Simulation summary

Within RPBE//r2SCAN+rVV10, the etch step (*Si)2(*SiH)SiH + HCl(g) → (*Si)2SiHCl + *SiH2 (HCl breaking the Si-Si dimer bond; biaxially strained by +2%) on H-terminated Si(100)-(2×1) (one H per dimer atom) (1.23 nm² cell) (remark: not checked against measurements) is found to have an adsorption energy before reaction (negative if bound) of 0.06 eV and a reaction energy (from the separated reactants to the product) of -0.49 eV.